{"formula": "c-Si", "case": "iron-hydrogen pair (Fe_i–H_i), charge +1, spin 1, about Cs symmetry, nucleus: Si with 4 Si at 2.36 to 2.37 Å, 3.04 Å from the atom with the most spin", "xc": "PBEsol on HSE06 geometries", "atomic spin population (Voronoi partitioning) [electrons]": 0.009}
{"formula": "monoclinic HfO2", "case": "tungsten on the hafnium site, charge +1, spin 1/2, about C1 symmetry, nucleus: W with 7 O at 1.91 to 2.21 Å, part of the defect and with the most spin", "xc": "PBEsol on HSE06 geometries", "atomic spin population (Voronoi partitioning) [electrons]": 0.694}
{"formula": "4H-SiC", "sg": "P63mc", "case": "Ga on Si's site, 4H polytype, charge 0, spin 1/2, on the hexagonal site of Si, about C1 symmetry, nucleus: Si with 4 C at 1.87 to 1.91 Å, 1.87 Å from the atom with the most spin", "xc": "HSE06 hybrid DFT", "atomic spin population (Voronoi partitioning) [electrons]": 0.007, "local s-channel spin population (PAW-sphere projection) [electrons]": -0.002, "p-projected spin magnetization within the atom's PAW sphere [electrons]": 0.002, "integrated d spin density inside the atomic PAW sphere [electrons]": 0.009}
{"formula": "β-Si3N4", "case": "carbon interstitial, charge +1, spin 1/2, about C1 symmetry, nucleus: Si with 4 N at 1.71 to 1.91 Å, 2.76 Å from the atom with the most spin", "xc": "HSE06 hybrid DFT", "atomic spin population (Voronoi partitioning) [electrons]": 0.022, "local s-channel spin population (PAW-sphere projection) [electrons]": 0.006, "p-projected spin magnetization within the atom's PAW sphere [electrons]": 0.010, "integrated d spin density inside the atomic PAW sphere [electrons]": 0.002}